Calculations on orthorhombic Eu2IrPd3Si4 (C222) with PBE+U yield a largest spin moment on one atom of 6.680 μB.

Calculations on BaNi2Sb2O8 (R3) with PW91 yield a largest spin moment on one atom of 1.485 μB.

Calculations on tetragonal Sr2RuNbO6 (P4/mmm) with DFT-HSE06 yield a largest spin moment on one atom of 0.897 μB.

With WC, we obtain for rhombohedral Fe3Co3Si2 (R3m) ((0001)-plane biaxial strain: -4.5%, cell clamped out of plane) a largest spin moment on one atom of 2.527 μB.